## TlInTiF6 (Cm)
r2SCAN+rVV10+SOC results
remark: doubtful
electron band mass: 4.78 m_e

## CoGaGe (P4/nmm), (100) surface, 9.8 Å film
BEEF-vdW results
remark: doubtful: it includes the strain energy of another functional's geometry
surface energy: 1.0 J m⁻²

## IrRh4 (I4/m), (110) surface, t_film = 8.5 Å
EV93 results
mean density of states in a window of roughly ±0.2 eV centred on EF: 1.485 states/eV per atom

## Hf3N (R-3c), titanium-for-hafnium substitution, substitution level 1/24
DFT (LDA) results
mean density of states in a window of roughly ±0.4 eV centred on EF: 0.687 states/eV per atom